First-principles data

Formula	Symmetry	Case	Theory	Result
TiTaNi2Al4	Pmm2	-1% uniaxial strain along [001]	HSE03+SOC	DOS near E_F (about ±0.2 eV) 0.461 states/eV per atom; strain energy E_s 0.893 meV/atom; axial stress under uniaxial loading (tensile positive) -2.034 GPa
hexagonal Co3Ni2Pd	P-6m2	-0.5% biaxial strain in the (11-20) plane	r²SCAN	DOS near E_F (about ±0.2 eV) 0.935 states/eV per atom; spin polarization ratio near the Fermi energy -70.30 %; max. atomic spin moment m_s 2.034 μB; strain energy E_s 0.556 meV/atom; mean biaxial stress (tension positive) -1.615 GPa
trigonal NbSSe3W	P3m1	at 2 GPa	rVV10	DOS near E_F (about ±0.2 eV) 0.487 states/eV per atom
trigonal HfOZr	P3m1	-	WC	DOS near E_F (about ±0.2 eV) 0.280 states/eV per atom; mean Fermi velocity ⟨v_F⟩ 5.476 10⁵ m/s